{"compound": "perovskite BaTiO₃:Ca,Hf (2 Ca_Ba + 2 Hf_Ti per 8 f.u.)", "system": "Cm (No. 8), single SQS cell at zero stress, a ≤ b ≤ c in the pseudocubic setting", "method": "PBEsol on r²SCAN+rVV10 geometries", "remark": "not checked against measurements", "mean Born effective charge of Ca along a [e]": 2.57, "mean Born effective charge of Ca along b [e]": 2.57, "mean Born effective charge of Ca along c [e]": 2.54, "mean Born effective charge of Ba along a [e]": 2.74, "mean Born effective charge of Ba along b [e]": 2.74, "mean Born effective charge of Ba along c [e]": 2.84}
{"compound": "perovskite CaTiO₃:Sr,Zr (1 Sr_Ca + 1 Zr_Ti per 8 f.u.)", "system": "one special quasirandom structure, stress-free, space group P1, pseudo-cubic axes ordered a ≤ b ≤ c", "method": "PBEsol on r²SCAN+rVV10 geometries", "remark": "not checked against measurements", "mean Born effective charge of Ca along a [e]": 2.43, "mean Born effective charge of Ca along b [e]": 2.44, "mean Born effective charge of Ca along c [e]": 2.49, "mean Born effective charge of Sr along a [e]": 2.43, "mean Born effective charge of Sr along b [e]": 2.64, "mean Born effective charge of Sr along c [e]": 2.34}